crystal, space group, system, method, result, expt.
TaO2F, #51, no spin, r2SCAN+rVV10, crystallographic density Dx 6.48 g/cm^3; cohesive energy 6.99 eV/atom, -
CuSe, #216, -, r²SCAN, crystallographic density Dx 5.88 g/cm^3; cohesive energy 3.40 eV/atom; electronic DOS g(EF) 0.811 per eV per atom, "CuSe (P63/mmc): cohesive energy 603 kJ/mol, or 3.12 eV per atom (heats of formation); CuSe (klockmannite, P63/mmc): density 5.99 g/cm³ (natural mineral)"
ScNaTe2, #166, -, r2SCAN+rVV10, crystallographic density Dx 4.72 g/cm^3; energy relative to competing phases -95 meV per atom; cohesive energy 3.99 eV/atom, -
SnZr3B, #221, -, r2SCAN+rVV10, crystallographic density Dx 6.76 g/cm^3; cohesive energy 6.11 eV/atom; electronic DOS g(EF) 0.487 per eV per atom, -
Ni7Sb2As6, #164, -, r²SCAN, crystallographic density Dx 7.86 g/cm^3; cohesive energy 3.91 eV/atom; electronic DOS g(EF) 0.497 per eV per atom, -
ZnBa2Cl6, #4, -, r²SCAN, crystallographic density Dx 3.63 g/cm^3; energy relative to competing phases 26 meV per atom; cohesive energy 3.89 eV/atom, -
Rh2ErB2C, #139, -, r²SCAN, crystallographic density Dx 9.31 g/cm^3; energy relative to competing phases 15 meV per atom; electronic DOS g(EF) 0.33 per eV per atom, -
Cd2Cs3Cl2F5, #139, -, GGA-PBEsol, crystallographic density Dx 4.91 g/cm^3, -
Ag3KBr4, #221, -, r2SCAN+rVV10, crystallographic density Dx 5.48 g/cm^3; energy relative to competing phases 72 meV per atom; cohesive energy 2.79 eV/atom, -
Pt2Mg, #227, -, DFT-LDA, crystallographic density Dx 13.77 g/cm^3; electronic DOS g(EF) 0.73 per eV per atom, -
CsCl-type IrLu, -, -, GGA-PBE, crystallographic density Dx 16.08 g/cm^3; cohesive energy 6.64 eV/atom; electronic DOS g(EF) 0.36 per eV per atom, -
Re2VSi2, #139, -, r²SCAN, crystallographic density Dx 11.97 g/cm^3; energy relative to competing phases -6 meV per atom; cohesive energy 6.27 eV/atom; electronic DOS g(EF) 0.37 per eV per atom, -
AlBeB, #216, -, r2SCAN+rVV10, crystallographic density Dx 2.57 g/cm^3; energy relative to competing phases -34 meV per atom; cohesive energy 4.73 eV/atom, -
BeZnS2, #26, -, r²SCAN, crystallographic density Dx 3.39 g/cm^3; energy relative to competing phases 45 meV per atom; cohesive energy 3.85 eV/atom, -
PbPd2Y2Dy3, #12, -, r²SCAN, crystallographic density Dx 8.60 g/cm^3; energy relative to competing phases 112 meV per atom; electronic DOS g(EF) 0.83 per eV per atom, -
Y8N7, #225, -, r2SCAN+rVV10, crystallographic density Dx 5.73 g/cm^3; energy relative to competing phases 19 meV per atom; cohesive energy 6.44 eV/atom; electronic DOS g(EF) 0.16 per eV per atom, -
CsNO2, #44, -, r2SCAN+rVV10, crystallographic density Dx 3.03 g/cm^3; energy relative to competing phases 48 meV per atom; cohesive energy 3.82 eV/atom, "CsNO2 (cubic, Pm-3m): density 3.5 g/cm³"
V4Rh3ScO16, #12, -, r²SCAN, crystallographic density Dx 4.62 g/cm^3; cohesive energy 5.69 eV/atom, -
Ga2Fe, #139, -, r²SCAN, crystallographic density Dx 8.06 g/cm^3; energy relative to competing phases 157 meV per atom; cohesive energy 3.40 eV/atom; electronic DOS g(EF) 0.05 per eV per atom, -
Lu2Ru, I4/mcm, -, GGA-PBE, crystallographic density Dx 10.96 g/cm^3; energy relative to competing phases -11 meV per atom; cohesive energy 5.42 eV/atom; electronic DOS g(EF) 0.54 per eV per atom, -
TiBaO3, #57, no spin, r2SCAN+rVV10, crystallographic density Dx 4.96 g/cm^3; cohesive energy 6.49 eV/atom, TiBaO3 (P4mm): density 6 g/cm³ (300 K)
Ga2IrLaSi, #107, -, r²SCAN, crystallographic density Dx 8.50 g/cm^3; energy relative to competing phases 60 meV per atom; cohesive energy 5.08 eV/atom; electronic DOS g(EF) 0.51 per eV per atom, -
C15 Al2Er, -, -, r²SCAN, crystallographic density Dx 6.25 g/cm^3; energy relative to competing phases -95 meV per atom; electronic DOS g(EF) 0.63 per eV per atom, density 6.203 g/cm³ (X-ray density)
NiLuAs, #216, -, r²SCAN, crystallographic density Dx 9.70 g/cm^3; cohesive energy 4.97 eV/atom, -
Be71Ag, #189, -, r²SCAN, crystallographic density Dx 2.13 g/cm^3; energy relative to competing phases 16 meV per atom; cohesive energy 3.77 eV/atom; electronic DOS g(EF) 0.07 per eV per atom, -
Heusler MnNi2Sb, #225, -, r²SCAN, crystallographic density Dx 8.91 g/cm^3; energy relative to competing phases 109 meV per atom; cohesive energy 3.96 eV/atom; electronic DOS g(EF) 0.51 per eV per atom, -
Ir6TaGd, #225, -, GGA-PBE, crystallographic density Dx 19.52 g/cm^3; energy relative to competing phases 137 meV per atom; cohesive energy 7.48 eV/atom; electronic DOS g(EF) 0.65 per eV per atom, -
VReSi4, P4/mmm, -, GGA-PBEsol, crystallographic density Dx 7.67 g/cm^3; electronic DOS g(EF) 0.17 per eV per atom, -
strontium-intercalated graphite (SrC6), -, -, r2SCAN+rVV10, crystallographic density Dx 3.35 g/cm^3; cohesive energy 6.98 eV/atom; electronic DOS g(EF) 0.22 per eV per atom, -
Ra2Pt2SiP, P21, -, r²SCAN, crystallographic density Dx 9.30 g/cm^3; cohesive energy 4.71 eV/atom; electronic DOS g(EF) 0.431 per eV per atom, -
PaOI2, #160, -, r2SCAN+rVV10, crystallographic density Dx 7.67 g/cm^3; energy relative to competing phases -63 meV per atom; cohesive energy 5.37 eV/atom, -
Ir2PaNa, #225, -, r²SCAN, crystallographic density Dx 14.35 g/cm^3; energy relative to competing phases 365 meV per atom; cohesive energy 5.75 eV/atom; electronic DOS g(EF) 0.61 per eV per atom, -